| Formula | Symmetry | Case | Functional | EA [eV] |
|---|---|---|---|---|
| 4H-Ge | P63/mmc | (10-11) surface, 10.9 Å film, hydrogen-capped | LDA | 3.90 |